rev-vdW-DF2 run on CH3NC* → CH2NC* + H* on Rh(111) (remark: not checked against measurements) finished: reaction energy with each species adsorbed separately = 0.18 eV
rev-vdW-DF2//r²SCAN+rVV10 run on bare Ru(0001), reaction Hf(NMe2)4 → Hf(NMe2)3* + NMe2* (Hf(NMe2)4 = tetrakis(dimethylamido)hafnium) at a full inhibitor layer of iodoethane (bound by EtI → C2H4* + I* + ½ H2; 2.5 per nm²), 1.57 nm² cell (remark: not checked against measurements; the inhibitors move aside, over an unknown barrier) finished: reaction energy with the products still adsorbed, referenced to the separated reactants = 0.37 eV
optB88-vdW//r²SCAN+rVV10 run on amorphous SiO2 film surface with an areal OH density of 4.1/nm², reaction [C4H9O3P]H* + Hf(MeCp)2Me(OMe) → [C4H9O3P]Hf(MeCp)2(OMe)* + CH4 (Hf(MeCp)2Me(OMe) = methoxo(methyl)bis(methylcyclopentadienyl)hafnium) at a full inhibitor layer of butylphosphonic acid (bound by BuPO3H2 + OH* → PC4H10O3* + H2O; 3.4 per nm²), cell footprint 1.45 nm² (remark: not checked against measurements; a spectator ligand has slipped on or left its metal; one patch of a glass that a learned potential made; the slab has a lower form) finished: reaction energy with the products still adsorbed, referenced to the separated reactants = -2.56 eV
r²SCAN+rVV10//rev-vdW-DF2 run on CHCHC(O)CHCHC* → CCHCHC(O)CHC* + H* on Mo(110) (remark: not checked against measurements) finished: reaction energy with each species adsorbed separately = -0.28 eV
ωB97M-V//r²SCAN+rVV10 run on bare a-Al2O3, reaction Ru(EtCp)2 → Ru(EtCp)* + EtCp* (Ru(EtCp)2 = bis(ethylcyclopentadienyl)ruthenium), cell footprint 1.11 nm² (remark: not checked against measurements; one patch of a glass that a learned potential made) finished: reaction energy with the products still adsorbed, referenced to the separated reactants = 0.23 eV